DFT results

According to DFT-r2SCAN, a freestanding 3.02 nm thick membrane with (0001) surface orientation, made of Os [P6<sub>3</sub>/mmc] (14 atomic layers, 300 K, current along [11-20], by projection on atomic spheres) has a proportion of the total ballistic conductance G<sub>bal</sub> in atomic plane 7, counting from the top of 6.9 %.
At the DFT-r2SCAN level, a free-standing 0.75 nm thick (110) film of CoSi2 [Fm-3m] (4 atomic layers, with 5 O atoms/nm² adsorbed in an ordered layer on the top face, 300 K, current along [1-10], by projection on atomic spheres) shows a ballistic conductance projected onto the O adsorbate, normalized to the total of 2.2 %, a proportion of the total ballistic conductance G<sub>bal</sub> on the Co and Si atoms of plane 1 from the top of 28.4 %, a proportion of the total ballistic conductance G<sub>bal</sub> on the Co and Si atoms of plane 2 from the top of 24.1 %, a proportion of the total ballistic conductance G<sub>bal</sub> on the Co and Si atoms of plane 3 from the top of 18.9 % and a proportion of the total ballistic conductance G<sub>bal</sub> on the Co and Si atoms of plane 4 from the top of 26.4 %.
At the DFT-r2SCAN level, a free-standing [2-1-10] nanowire (d = 1.54 nm) of WC [P-6m2] (52 atoms per repeat, as W26C26, 300 K, current along the wire, by projection on atomic spheres) (remark: magnetic here, unlike the bulk, perhaps spuriously; functionals differ widely on its moments; its moments gain little, and may vanish with more k-points; the k-mesh may miscount a channel) shows a ballistic conductance projected onto the under-coordinated atoms, normalised to the total of 69.0 %.
According to DFT-r2SCAN, a free-standing 1.18 nm thick (111) film of Al3Sc [Pm-3m] (5 atomic layers, with 3.5 Cl atoms/nm² adsorbed in an ordered layer on the top face, 300 K, current along [10-1], by projection on atomic spheres) has a ballistic conductance projected onto the Cl adsorbate, normalized to the total of 1.8 %, a proportion of the total ballistic conductance G<sub>bal</sub> on the Al and Sc atoms of plane 1 from the top of 22.3 %, a proportion of the total ballistic conductance G<sub>bal</sub> on the Al and Sc atoms of plane 2 from the top of 17.1 %, a proportion of the total ballistic conductance G<sub>bal</sub> on the Al and Sc atoms of plane 3 from the top of 15.6 %, a proportion of the total ballistic conductance G<sub>bal</sub> on the Al and Sc atoms of plane 4 from the top of 20.1 % and a proportion of the total ballistic conductance G<sub>bal</sub> on the Al and Sc atoms of plane 5 from the top of 23.1 %.
According to DFT-r2SCAN, a freestanding 1.11 nm thick membrane with (0001) surface orientation, made of MoP [P-6m2] (7 atomic layers, both faces Mo-terminated, with 5.5 O atoms/nm² adsorbed in an ordered layer on the top face, 300 K, current along [11-20], by projection on atomic spheres) has a ballistic conductance projected onto the O adsorbate, normalized to the total of 0.9 %, a layer-resolved ballistic conductance fraction (layer 1 from the top, Mo plane) of 22.7 %, a layer-resolved ballistic conductance fraction (layer 2 from the top, P plane) of 0.7 %, a layer-resolved ballistic conductance fraction (layer 3 from the top, Mo plane) of 22.5 %, a layer-resolved ballistic conductance fraction (layer 4 from the top, P plane) of 1.1 % and a layer-resolved ballistic conductance fraction (layer 5 from the top, Mo plane) of 24.3 %.
According to DFT-r2SCAN, a freestanding 1.74 nm thick membrane with (112) surface orientation, made of TaP [I4<sub>1</sub>md] (16 atomic layers, unlike faces with the top one Ta-terminated, 300 K, current along [1-10], by projection on atomic spheres) (remark: magnetic here, unlike the bulk, perhaps spuriously; functionals differ widely on its moments) has a layer-resolved ballistic conductance fraction (layer 1 from the top, Ta plane) of 27.0 %, a layer-resolved ballistic conductance fraction (layer 2 from the top, P plane) of 1.8 %, a layer-resolved ballistic conductance fraction (layer 3 from the top, Ta plane) of 10.6 %, a layer-resolved ballistic conductance fraction (layer 4 from the top, P plane) of 0.9 %, a layer-resolved ballistic conductance fraction (layer 5 from the top, Ta plane) of 7.8 % and a layer-resolved ballistic conductance fraction (layer 6 from the top, P plane) of 0.6 %.
According to DFT-r2SCAN, a free-standing 0.62 nm thick (010) film of TiSi2 [Fddd] (with a the shortest axis and c the longest, 9 atomic layers, both faces Si-terminated and cut 0.72 Å above the next Ti layer, with 4.9 Cl atoms/nm² adsorbed in an ordered layer on the top face, 300 K, current along [100], by projection on atomic spheres) has a layer-resolved ballistic conductance fraction (layer 6 from the top, Si plane) of 3.0 %, a layer-resolved ballistic conductance fraction (layer 7 from the top, Si plane) of 2.7 %, a layer-resolved ballistic conductance fraction (layer 8 from the top, Ti plane) of 33.3 % and a layer-resolved ballistic conductance fraction (layer 9 from the top, Si plane) of 4.4 %.
At the DFT-r2SCAN level, a free-standing [2-1-10] nanowire (d = 0.94 nm) of Ru [P6<sub>3</sub>/mmc] (14 atoms per repeat, 300 K, current along the wire, by projection on atomic spheres) (remark: magnetic here, unlike the bulk, perhaps spuriously; functionals differ widely on its moments; its moments gain little, and may vanish with more k-points) shows a ballistic conductance projected onto the under-coordinated atoms, normalised to the total of 79.0 %.
At the DFT-r2SCAN level, a free-standing 1.09 nm thick (110) film of Ir [Fm-3m] (8 atomic layers, with 9.5 O atoms/nm² adsorbed in an ordered layer on the top face, 300 K, current along [1-10], by projection on atomic spheres) shows a ballistic conductance projected onto the O adsorbate, normalized to the total of 2.7 %, a proportion of the total ballistic conductance G<sub>bal</sub> in atomic plane 1, counting from the top of 14.0 %, a proportion of the total ballistic conductance G<sub>bal</sub> in atomic plane 2, counting from the top of 14.6 %, a proportion of the total ballistic conductance G<sub>bal</sub> in atomic plane 3, counting from the top of 9.7 %, a proportion of the total ballistic conductance G<sub>bal</sub> in atomic plane 4, counting from the top of 10.0 % and a proportion of the total ballistic conductance G<sub>bal</sub> in atomic plane 5, counting from the top of 10.8 %.
At the DFT-r2SCAN level, a freestanding 1.77 nm thick membrane with (001) surface orientation, made of NbAs [I4<sub>1</sub>md] (12 atomic layers, unlike faces with the top one Nb-terminated, with 8.3 O atoms/nm² adsorbed in an ordered layer on the top face, 300 K, current along the more conductive in-plane <100> axis, by projection on atomic spheres) shows a layer-resolved ballistic conductance fraction (layer 12 from the top, As plane) of 10.7 %.
According to DFT-r2SCAN, a free-standing [110] nanowire (d = 1.46 nm) of NiAl [Pm-3m] (58 atoms per repeat, as Al29Ni29, 300 K, current along the wire, by projection on atomic spheres) (remark: a slightly lower magnetic state may exist) has a ballistic conductance projected onto the under-coordinated atoms, normalised to the total of 62.0 %.
At the DFT-r2SCAN level, a free-standing 1.27 nm thick (111) film of CoSi [P213] (20 atomic layers, unlike faces with the top one Co-terminated and cut 0.71 Å above the next Si layer, 300 K, current along [10-1], by projection on atomic spheres) (remark: magnetic here, unlike the bulk, perhaps spuriously; functionals differ widely on its moments) shows a layer-resolved ballistic conductance fraction (layer 19 from the top, Co plane) of 20.8 % and a layer-resolved ballistic conductance fraction (layer 20 from the top, Si plane) of 2.4 %.
According to DFT-r2SCAN, a freestanding 1.04 nm thick membrane with (100) surface orientation, made of RuAl [Pm-3m] (7 atomic layers, both faces Al-terminated, with 5.6 Cl atoms/nm² adsorbed in an ordered layer on the top face, 300 K, current along [010], by projection on atomic spheres) has a ballistic conductance projected onto the Cl adsorbate, normalized to the total of 0.9 %, a layer-resolved ballistic conductance fraction (layer 1 from the top, Al plane) of 1.3 %, a layer-resolved ballistic conductance fraction (layer 2 from the top, Ru plane) of 35.4 %, a layer-resolved ballistic conductance fraction (layer 3 from the top, Al plane) of 1.1 %, a layer-resolved ballistic conductance fraction (layer 4 from the top, Ru plane) of 41.5 % and a layer-resolved ballistic conductance fraction (layer 5 from the top, Al plane) of 0.9 %.
According to DFT-r2SCAN, a freestanding 0.69 nm thick membrane with (111) surface orientation, made of Al [Fm-3m] (3 atomic layers, with 7.3 O atoms/nm² adsorbed in an ordered layer on the top face, 300 K, current along [10-1], by projection on atomic spheres) has a ballistic conductance projected onto the O adsorbate, normalized to the total of 7.5 %, a proportion of the total ballistic conductance G<sub>bal</sub> in atomic plane 1, counting from the top of 16.7 %, a proportion of the total ballistic conductance G<sub>bal</sub> in atomic plane 2, counting from the top of 37.6 % and a proportion of the total ballistic conductance G<sub>bal</sub> in atomic plane 3, counting from the top of 38.2 %.
At the DFT-r2SCAN level, a freestanding 1.17 nm thick membrane with (110) surface orientation, made of Nb [Im-3m] (5 atomic layers, 300 K, current along [1-1-1], by projection on atomic spheres) shows a proportion of the total ballistic conductance G<sub>bal</sub> in atomic plane 1, counting from the top of 22.1 %, a proportion of the total ballistic conductance G<sub>bal</sub> in atomic plane 2, counting from the top of 17.2 %, a proportion of the total ballistic conductance G<sub>bal</sub> in atomic plane 3, counting from the top of 21.4 %, a proportion of the total ballistic conductance G<sub>bal</sub> in atomic plane 4, counting from the top of 17.3 % and a proportion of the total ballistic conductance G<sub>bal</sub> in atomic plane 5, counting from the top of 22.1 %.
According to DFT-r2SCAN, a freestanding 1.78 nm thick membrane with (110) surface orientation, made of Mo [Im-3m] (8 atomic layers, 300 K, current along [1-1-1], by projection on atomic spheres) has a proportion of the total ballistic conductance G<sub>bal</sub> in atomic plane 1, counting from the top of 18.8 %, a proportion of the total ballistic conductance G<sub>bal</sub> in atomic plane 2, counting from the top of 10.0 %, a proportion of the total ballistic conductance G<sub>bal</sub> in atomic plane 3, counting from the top of 10.7 % and a proportion of the total ballistic conductance G<sub>bal</sub> in atomic plane 4, counting from the top of 10.5 %.
According to DFT-r2SCAN, a free-standing [110] nanowire (d = 0.75 nm) of TiN [Fm-3m] (14 atoms per repeat, as Ti7N7, 300 K, current along the wire, by projection on atomic spheres) (remark: magnetic here, unlike the bulk, perhaps spuriously) has a ballistic conductance projected onto the under-coordinated atoms, normalised to the total of 75.0 %.
According to DFT-r2SCAN, a freestanding 1.82 nm thick membrane with (111) surface orientation, made of IrAl [Pm-3m] (21 atomic layers, both faces Al-terminated, 300 K, current along [10-1], by projection on atomic spheres) has a layer-resolved ballistic conductance fraction (layer 1 from the top, Al plane) of 2.3 %, a layer-resolved ballistic conductance fraction (layer 2 from the top, Ir plane) of 15.4 %, a layer-resolved ballistic conductance fraction (layer 3 from the top, Al plane) of 1.3 %, a layer-resolved ballistic conductance fraction (layer 4 from the top, Ir plane) of 8.8 %, a layer-resolved ballistic conductance fraction (layer 5 from the top, Al plane) of 0.4 % and a layer-resolved ballistic conductance fraction (layer 6 from the top, Ir plane) of 8.0 %.
At the DFT-r2SCAN level, a free-standing 1.21 nm thick (100) film of TaAs [I41md] (7 atomic layers, 300 K, current along [010], by projection on atomic spheres) (remark: magnetic here, unlike the bulk, perhaps spuriously; functionals differ widely on its moments) shows a proportion of the total ballistic conductance G<sub>bal</sub> on the Ta and As atoms of plane 1 from the top of 17.6 %, a proportion of the total ballistic conductance G<sub>bal</sub> on the Ta and As atoms of plane 2 from the top of 13.2 %, a proportion of the total ballistic conductance G<sub>bal</sub> on the Ta and As atoms of plane 3 from the top of 14.6 % and a proportion of the total ballistic conductance G<sub>bal</sub> on the Ta and As atoms of plane 4 from the top of 9.1 %.
According to DFT-r2SCAN, a free-standing 1.24 nm thick (111) film of NiSi2 [Fm-3m] (12 atomic layers, both faces Si-terminated and cut 0.78 Å above the next Ni layer, with 8 F atoms/nm² adsorbed in an ordered layer on the top face, 300 K, current along [10-1], by projection on atomic spheres) has a ballistic conductance projected onto the F adsorbate, normalized to the total of 1.5 %, a layer-resolved ballistic conductance fraction (layer 1 from the top, Si plane) of 4.1 %, a layer-resolved ballistic conductance fraction (layer 2 from the top, Ni plane) of 14.8 %, a layer-resolved ballistic conductance fraction (layer 3 from the top, Si plane) of 3.6 %, a layer-resolved ballistic conductance fraction (layer 4 from the top, Si plane) of 3.9 % and a layer-resolved ballistic conductance fraction (layer 5 from the top, Ni plane) of 14.0 %.
According to DFT-r2SCAN, a free-standing 0.43 nm thick (0001) film of TaN [P-6m2] (3 atomic layers, both faces Ta-terminated, 300 K, current along [11-20], by projection on atomic spheres) (remark: magnetic here, unlike the bulk, perhaps spuriously; functionals differ widely on its moments) has a layer-resolved ballistic conductance fraction (layer 1 from the top, Ta plane) of 48.6 % and a layer-resolved ballistic conductance fraction (layer 2 from the top, N plane) of 2.8 %.
According to DFT-r2SCAN, a free-standing [110] nanowire (d = 0.95 nm) of WSi<sub>2</sub> [I4/mmm] (24 atoms per repeat, as W8Si16, 300 K, current along the wire, by projection on atomic spheres) (remark: partly reconstructed from the ideal cut) has a ballistic conductance projected onto the under-coordinated atoms, normalised to the total of 88.0 %.
At the DFT-r2SCAN level, a free-standing [001] nanowire (d = 1.72 nm) of CuAl<sub>2</sub> [I4/mcm] (78 atoms per repeat, as Al52Cu26, 300 K, current along the wire, by projection on atomic spheres) (remark: the k-mesh may miscount a channel) shows a ballistic conductance projected onto the under-coordinated atoms, normalised to the total of 42.0 %.
At the DFT-r2SCAN level, a free-standing [110] nanowire (d = 0.78 nm) of NbP [I4<sub>1</sub>md] (14 atoms per repeat, as Nb7P7, 300 K, current along the wire, by projection on atomic spheres) (remark: magnetic here, unlike the bulk, perhaps spuriously) shows a ballistic conductance projected onto the under-coordinated atoms, normalised to the total of 92.0 %.
At the DFT-r2SCAN level, a freestanding 0.94 nm thick membrane with (110) surface orientation, made of Ta [Im-3m] (4 atomic layers, 300 K, current along [1-1-1], by projection on atomic spheres) shows a proportion of the total ballistic conductance G<sub>bal</sub> in atomic plane 1, counting from the top of 29.5 % and a proportion of the total ballistic conductance G<sub>bal</sub> in atomic plane 2, counting from the top of 20.5 %.
According to DFT-PBEsol, a free-standing 1.01 nm diameter [100] nanowire of Pt [Fm-3m] (21 atoms per repeat, 300 K, current along the wire, by projection on atomic spheres) has a ballistic conductance projected onto the under-coordinated atoms, normalised to the total of 85.0 %.
At the DFT-r2SCAN level, a freestanding 0.59 nm thick membrane with (101) surface orientation, made of MoSi<sub>2</sub> [I4/mmm] (6 atomic layers, both faces Si-terminated and cut 0.99 Å above the next Mo layer, with 7.4 O atoms/nm² adsorbed in an ordered layer on the top face, 300 K, current along [010], by projection on atomic spheres) shows a ballistic conductance projected onto the O adsorbate, normalized to the total of 8.0 %, a layer-resolved ballistic conductance fraction (layer 1 from the top, Si plane) of 5.2 %, a layer-resolved ballistic conductance fraction (layer 2 from the top, Mo plane) of 41.4 %, a layer-resolved ballistic conductance fraction (layer 3 from the top, Si plane) of 2.2 %, a layer-resolved ballistic conductance fraction (layer 4 from the top, Si plane) of 2.8 % and a layer-resolved ballistic conductance fraction (layer 5 from the top, Mo plane) of 36.2 %.